crystal & case & method & remark & result \\
\hline
atomic O adsorbed on bare monoclinic WO3(001) & coverage 0.92 per nm² & ωB97M-V//r2SCAN+rVV10 & not checked against measurements & adsorption energy (negative if bound) -1.58 eV; adsorption energy (against half a free O2 molecule) 1.09 eV \\
single Co atom on freestanding pristine monolayer HfSe2 in the 1T phase & as adsorbed, periodic sheet model with 48 atoms & r2SCAN+rVV10 & the spin state depends on the k-mesh & highest filled level relative to the vacuum (on the atom's side) -4.95 eV; lowest empty level relative to the vacuum (on the atom's side) -4.80 eV \\